Computed values

Calculations on orthorhombic SrAlPt<sub>2</sub>Ga<sub>4</sub> (space group Amm2) with HSE06 yield a calculated band gap of 0.00 eV.

With r2SCAN, we obtain for tetragonal MgLa<sub>3</sub>Y<sub>2</sub> (space group P4/mmm) (remark: doubtful: it relaxed to a cell whose proportions differ from the given one's by over 8%) a calculated band gap of 0.00 eV.

With r2SCAN, we obtain for hexagonal Hf<sub>4</sub>AuSiC<sub>2</sub> (space group P-6m2) a calculated band gap of 0.00 eV.

With HSE06+D3(BJ), we obtain for Ta3NbS8 (space group R-3m) (on the lattice of Ta3NbSe8) a calculated band gap of 0.00 eV.